Crystal, Symmetry, System, Functional, Ionisation energy [eV]
AgNb3O8, "Ibam, orthorhombic", "(1 1 0) slab, top layer 3 O, then Ag2Nb2, from the bulk band edges", r2SCAN meta-GGA, 6.05